First-principles data

- a free-standing (100) film of 6 cation layers cut from tetragonal (P42/nmc) Hf0.5Zr0.5O2, indexed on a 3.6 × 3.6 × 5.2 Å cell, Hf and Zr in alternate planes, bare: r2SCAN+rVV10 (remark: not checked against measurements; the film left that phase as it relaxed, and what it became depends on the search) spacing between cation layers 1 and 2 (counted from the surface, mean of both faces) 1.151 Å, spacing between cation layers 2 and 3 (counted from the surface, mean of both faces) 2.506 Å, spacing between cation layers 3 and 4 (counted from the surface, mean of both faces) 1.262 Å
- Pca2_1 HfO2 (111) slab in vacuum (5 cation layers), c-axis polarization, substitution of 2 F for one O on both sides of the slab (4 per side, cell area 45 Å²): r2SCAN+rVV10 (remark: not checked against measurements) spacing between cation layers 1 and 2 (counted from the polarization's positive face) 3.183 Å, spacing between cation layers 2 and 3 (counted from the polarization's positive face) 2.946 Å, spacing between cation layers 3 and 4 (counted from the polarization's positive face) 2.979 Å, spacing between cation layers 4 and 5 (counted from the polarization's positive face) 3.342 Å
- isolated slab of 7 cation layers cleaved from bulk brookite TiO2 parallel to (001), orientation given in the axes of a 9.2 × 5.4 × 5.1 Å cell, both faces clean: r2SCAN+rVV10 (remark: not checked against measurements) spacing between cation layers 1 and 2 (counted from the surface, mean of both faces) 2.797 Å, spacing between cation layers 2 and 3 (counted from the surface, mean of both faces) 2.555 Å, spacing between cation layers 3 and 4 (counted from the surface, mean of both faces) 2.557 Å
- unsupported MgO(100) film (NaCl structure, Fm-3m, 8 cation layers), 2×2 lateral supercell (A = 35 Å²), top and bottom surfaces each carrying 5 H2O: r2SCAN+rVV10 (remark: not checked against measurements) spacing between cation layers 1 and 2 (counted from the surface, mean of both faces) 2.141 Å, spacing between cation layers 2 and 3 (counted from the surface, mean of both faces) 2.088 Å, spacing between cation layers 3 and 4 (counted from the surface, mean of both faces) 2.095 Å, spacing between cation layers 4 and 5 (counted from the surface, mean of both faces) 2.093 Å
- a free-standing (110) film of 4 cation layers cut from polar orthorhombic (Pca21) ZrO2, polar axis c, bare: r2SCAN+rVV10 (remark: not checked against measurements) spacing between cation layers 1 and 2 (counted from the surface, mean of both faces) 1.236 Å, spacing between cation layers 2 and 3 (counted from the surface, mean of both faces) 2.379 Å
- a free-standing (0001) film of 6 cation layers cut from wurtzite (P63mc) GaN, 2×2 cell, with 3 × (Cl⁻ added on the positive face and H⁺ added on the negative face) per 35 Å² cell: r2SCAN+rVV10 (remark: not checked against measurements) spacing between cation layers 1 and 2 (counted from the polarization's positive face) 2.613 Å, spacing between cation layers 2 and 3 (counted from the polarization's positive face) 2.594 Å, spacing between cation layers 3 and 4 (counted from the polarization's positive face) 2.593 Å, spacing between cation layers 4 and 5 (counted from the polarization's positive face) 2.592 Å, spacing between cation layers 5 and 6 (counted from the polarization's positive face) 2.598 Å
- a free-standing (001) film of 6 cation layers cut from θ (C2/m) Al2O3, indexed on a 11.8 × 2.9 × 5.6 Å cell, 2×1 cell, with 2 H2O taken up on each face per 34 Å² cell: r2SCAN+rVV10 (remark: not checked against measurements) spacing between cation layers 1 and 2 (counted from the surface, mean of both faces) 2.606 Å, spacing between cation layers 2 and 3 (counted from the surface, mean of both faces) 2.840 Å, spacing between cation layers 3 and 4 (counted from the surface, mean of both faces) 2.608 Å
- isolated slab of 16 cation layers cleaved from bulk rutile SnO2 (P42/mnm) along the (001) plane, no adsorbates: r2SCAN+rVV10 (remark: not checked against measurements) spacing between cation layers 1 and 2 (counted from the surface, mean of both faces) 1.273 Å, spacing between cation layers 2 and 3 (counted from the surface, mean of both faces) 1.804 Å, spacing between cation layers 3 and 4 (counted from the surface, mean of both faces) 1.493 Å, spacing between cation layers 4 and 5 (counted from the surface, mean of both faces) 1.666 Å, spacing between cation layers 5 and 6 (counted from the surface, mean of both faces) 1.563 Å, spacing between cation layers 6 and 7 (counted from the surface, mean of both faces) 1.625 Å